DFT results

HSE run on interstitial H near the interface of amorphous SiO2 on amorphous InGaZnO4 (model 2), 1.5 Å into the amorphous SiO2 from interface 1, bonded to 1 O at charge +1, bonded to 1 O at charge -1 (remark: one site in one model; shallow levels aren't counted; its depth differs with its charge) finished: stable defect charge from VBM to CBM of amorphous InGaZnO4 = 1 e